r2SCAN gives substitutional S on Sc sites at the Al3Sc(111)/O-terminated α-quartz SiO2(0001) coincidence interface (solute at the most compressed of the Sc sites, 0.87 nm² of interface per solute, matching 3:4 surface unit cells, rotated 30°, SiO2 at 1.7% and 1.7% strain) (remark: not checked against measurements; an idealized interface, with no sites tried inside the SiO2; the partner has distorted; a lower structure may exist; the solute relaxes over 1 Å off that site) a segregation energy from a substitutional site in bulk Al3Sc (negative if bound) of -3.26 eV.
r2SCAN predicts that Ru_Al at the Σ5 (210)[001] STGB in L1₂ Al3Sc (Al-site substitution, d = 2.9 Å from the GB plane, GB area per solute 1.12 nm²) (remark: not checked against measurements) has a segregation energy from a substitutional site in bulk Al3Sc (negative if bound) of -0.40 eV.